First-principles data

According to r²SCAN, C15 TaV2 in Fd-3m (-3% uniaxial strain along [110]) has a density of states within about 0.2 eV of the Fermi level of 1.355 states/eV per atom and a uniaxial stress, positive in tension of -3.029 GPa. At the HSE level, orthorhombic ZrSiSb₂ in #38 (remark: doubtful) shows a density of states within about 0.2 eV of the Fermi level of 0.088 states/eV per atom.